Calculations on Sr6Ti4IrNbV12O48 [P-1] with DFT-r2SCAN yield a magnetic moment of 0.00 μB per atom.